Simulation summary

In_2/TiN(111)-Ti (clean surface, Ti-terminated), most stable flat-lying geometry
functional: GGA-PBEsol
remark: the slab's magnetism may be an artefact
r_min(In-In) within the cluster: 2.98 Å
minimum distance to surface Ti atoms: 2.83 Å
net Bader charge of the cluster: -0.86 e
net Hirshfeld spin moment of the cluster: 0.0 μB
adhesion energy relative to the free cluster frozen in its supported geometry (positive = bound): 5.34 eV

amorphous SiCN:H with a hydrogen content of 39 at.% (simulation cell Si36N22C28H54), reaction Si-H + H2O → Si-OH + H2 of one molecule with one Si-H bond, at one 1.49 Å bond picked as typical, with the attacked Si bonded to 1 H, 1 N and 2 C, and the leaving H to 1 Si, before the molecule comes
functional: r2SCAN+rVV10
remark: the glass is a bond-switching model
Bader charge on the attacked Si atom: 2.80 e
q_Bader(leaving H): -0.67 e

gas-phase dissociative ionization e⁻ + BCl2(NEt2) → BCl(NEt2)⁺ + Cl + 2 e⁻
functional: ωB97M-V//ωB97X-D3(BJ)
remark: not checked against measurements
thermochemical threshold at 0 K: 11.25 eV

CHCC(ads) on TaSi2(10-12) with Si termination
functional: RPBE//rev-vdW-DF2
remark: the same calculation in rev-vdW-DF2 missed its lab check; the surface itself rearranges
formation energy with CH4(g) and H2(g) as reference states: 4.67 eV

pair of neutral Ne and Y atoms in vacuum, classical trajectories on the repulsive branch of the lowest potential curve found, at the stated c.m. energy
functional: scalar-relativistic Hartree-Fock
remark: not checked against measurements
momentum transfer cross-section σmt at a collision energy of 100 eV: 3.15 Å²
momentum transfer cross-section σmt at a collision energy of 300 eV: 1.79 Å²
momentum transfer cross-section σmt at a collision energy of 1000 eV: 0.895 Å²
momentum transfer cross-section σmt at a collision energy of 3000 eV: 0.403 Å²

F on O's site in amorphous InGaZnO4 (cooled at 3 K/ps), at an O site originally bonded to Ga at 1.82 Å, Zn at 1.91 Å, In at 2.07 Å, Fermi level at the conduction band minimum, against ½F2 and ½O2
functional: r2SCAN meta-GGA
remark: a learned potential made the glass; not checked against measurements; one site in one model
ΔEf (charge +1): -0.40 eV

the gas-phase dissociation SiMe3(tBu) → SiMe2(tBu) + CH3
functional: B2GP-PLYP-D3(BJ)//ωB97X-D3(BJ)
remark: not checked against measurements
D_0: 3.84 eV

fragmentation of a free BiH molecule into atomic bismuth and the H⁻ anion upon electron capture
functional: CCSD(T)//ωB97X-D3(BJ)
remark: not checked against measurements
thermochemical threshold at 0 K: 1.39 eV

α-cristobalite SiO2 (101) with silanol number αOH = 4.9 nm⁻² (single silanols), O atom (in C6H20HfN3O3Sn; bonded to H and Sn; accepting an H bond from O) of the adsorbed product of the step Sn-O-H* + Hf(NMe2)4 → Sn-O-Hf(NMe2)3* + HNMe2 (earlier: SnCl4 binds at O-H and loses Cl as HCl, then H2O replaces the grafted group's Cl with OH, releasing HCl (three times)), θ = 0.61 nm⁻²
functional: r2SCAN ΔSCF on r2SCAN+rVV10 geometries
remark: its lab check passed, but had no case like this; the product may have lower forms
O 1s core-level binding energy (CLBE, from the surface's pre-adsorption vacuum level, aligned to one measured peak): 537.70 eV
O 1s relative binding energy (substrate line set to zero): -0.27 eV
O 1s XPS shift due to initial-state effects, measured from the substrate's own peak: 0.01 eV
ΔBE_final(O 1s) vs. substrate peak: -0.28 eV

bare Ir(111), S atom (bonded to 4 F, and to Ir of the surface) of intact adsorbed SF4, coverage 0.98 per nm²
functional: r2SCAN ΔSCF on r2SCAN+rVV10 geometries
remark: its lab check passed, but had no case like this; at best metastable, as a reacted form is lower
S 2p3/2 core-level binding energy relative to EF (calibrated against one experimental peak): 168.41 eV

AuAl in P21/m, Au-rich by 0.2 at.%, β = 92°
functional: RPBE + dilute-defect thermodynamics
remark: the same calculation in r2SCAN missed its lab check on diffusion in compounds
effective activation energy at 300 °C of diffusion by the Al vacancy, formation plus migration (across (100)): 0.93 eV
effective activation energy at 300 °C of diffusion by the Au interstitial, formation plus migration (across (100)): 1.94 eV

a 4-layer stack of MoS2 in AbA CaC AcA CbC stacking, sites lettered from the bottom, anions in capitals
functional: rev-vdW-DF2
remark: not checked against measurements
fixed lattice constant (a = a_monolayer): 3.163 Å
interlayer binding energy per van der Waals gap: 22.68 meV Å⁻²
electrostatic potential difference (vacuum above minus vacuum below): 0.0 mV
out-of-plane 2D polarization (positive upward): 0.000 pC/m